Crystal & Space group & Functional & Result \\
\hline
V2ScSr3O9 & #164 & r2SCAN+U & average volume of strontium atoms by Bader partitioning 15.6 Å^3; average volume of scandium atoms by Bader partitioning 7.8 Å^3; average volume of vanadium atoms by Bader partitioning 6.3 Å^3; average volume of oxygen atoms by Bader partitioning 12.4 Å^3 \\
CuNi4La & #187 & DFT-r2SCAN & imaginary part of the interband dielectric function at 3 eV 12; imaginary part of the interband dielectric function at 5 eV 7.3 \\
C22H12S & #4 & r2SCAN+rVV10 & calculated smallest valence-to-conduction band separation at the same k-point 2.12 eV \\
Nb2V3W2 & C2/m & DFT-r2SCAN & unscreened Drude plasma energy 5.22 eV; lowest bare plasma energy over all polarisations 4.81 eV; lowest volume plasmon energy Ep 10.72 eV; LSPR quality factor −ε′/ε″ (λ = 633 nm) 0.13; solar energy absorption of an opaque layer 33 %; luminous transmittance of a 10 nm thick film 17 % \\
ScSbO4 & #15 & r2SCAN shifted to the HSE06 gap & static refractive index n(0) 2.03; electronic part of the relative permittivity (εel) 4.11; refractive index at 589 nm 2.07; long-wavelength refractive-index anisotropy 0.073; refractive-index anisotropy at 589 nm 0.076; Abbe no. 35 \\
Rh5Fe3 & #65 & DFT-r2SCAN & elastic constant C11 278 GPa; elastic constant C12 208 GPa; elastic constant C13 208 GPa; elastic constant C22 307 GPa; elastic constant C23 141 GPa; elastic constant C33 300 GPa \\
In2Ba7Se6F8 & #12 & DFT-r2SCAN & elastic constant C46 -5.9 GPa \\
Au4Zr3Ge2 & #189 & DFT-r2SCAN & volume-specific absorption cross-section σ_abs/V of a small sphere in H₂O (400–700 nm) 10 μm²/μm³; volume-specific absorption cross-section σ_abs/V of a small sphere in H₂O (700–1350 nm) 4.7 μm²/μm³ \\
Bi2GaPd3 & #36 & DFT-r2SCAN & Pd 4d orbital occupancy per atom 9.3; normalized first moment of the occupied Pd 4d projected density of states about EF -3.20 eV; Ga 4s orbital occupancy per atom 1.3; normalized first moment of the occupied Ga 4s projected density of states about EF -6.66 eV; Ga 4p orbital occupancy per atom 2.0; normalized first moment of the occupied Ga 4p projected density of states about EF -3.35 eV \\
Al5Au2Sr & #71 & DFT-r2SCAN & electric field gradient (EFG) Vzz at strontium nuclei 6.43 ×10²¹ V/m²; electric field gradient asymmetry η at the strontium nucleus 0.05; Sr quadrupolar coupling constant CQ (absolute value) 47.4 MHz; max. NQR freq. (Sr) 7.90 MHz \\
RuCsHBr6 & #2 & r2SCAN+rVV10 & calculated bandgap 0.44 eV \\
Ca3Pt4Al4 & I-43m & DFT-r2SCAN & Ca 3d partial density of states at the Fermi level per eV per Ca atom 0.27; Pt 5d partial density of states at the Fermi level per eV per Pt atom 0.20; Al 3p partial density of states at the Fermi level per eV per Al atom 0.64 \\
Ag5Zn2Al4 & C2/m & DFT-r2SCAN & ΔHf -0.01 eV/atom \\
RuZrLi4O6 & #5 & DFT-HSE06 & calculated smallest valence-to-conduction band separation at the same k-point 1.78 eV \\
Nb2Te6I & #14 & r2SCAN+SOC & Eg (r2SCAN+SOC) 0.61 eV \\
hcp praseodymium & #194 & DFT-r2SCAN & shortest Pr–Pr bond length 3.74 angstrom \\
BiPdSr & #62 & r2SCAN+rVV10 & average volume of strontium atoms by Bader partitioning 19.5 Å^3; average volume of palladium atoms by Bader partitioning 25.9 Å^3; average volume of bismuth atoms by Bader partitioning 32.5 Å^3 \\
Zn3CuHf4 & #123 & DFT-r2SCAN & electric field gradient (EFG) Vzz at copper nuclei -1.33 ×10²¹ V/m²; electric field gradient asymmetry η at the copper nucleus 0.00; Cu quadrupolar coupling constant CQ (absolute value) 7.08 MHz; max. NQR freq. (Cu) 3.54 MHz \\
Bi2LaSb & #123 & r2SCAN+rVV10 & electronic density of states at the Fermi level N(EF) 0.59 per eV per atom \\
C7H8O2S2 & P21/c & r2SCAN+rVV10 & energy separation ΔE to the next valence band 0.00 eV \\
Al5CuZr & #123 & DFT-r2SCAN & calculated bandgap 0.00 eV \\
Sr3LiAs2H & #62 & DFT-r2SCAN & density of states effective mass for electrons 2.1 mₑ; conduction-band effective DOS at 300 K 7.7e+19 cm^-3; E_CB2 − E_CB1 0.00 eV; hole effective mass 0.84 mₑ; effective hole mass for density of states calculations 3.3 mₑ; valence band effective density of states Nv at 300 K 1.5e+20 cm^-3 \\
Cs4OF2 & #55 & r2SCAN+rVV10 & electron effective mass m* 0.45 mₑ \\
SnPdTe4 & #10 & r2SCAN+rVV10 & imaginary part of the interband dielectric function at 0.5 eV 88; imaginary part of the interband dielectric function at 0.75 eV 58; imaginary part of the interband dielectric function at 1 eV 61; imaginary part of the interband dielectric function at 1.25 eV 55; imaginary part of the interband dielectric function at 1.5 eV 45; imaginary part of the interband dielectric function at 2 eV 21 \\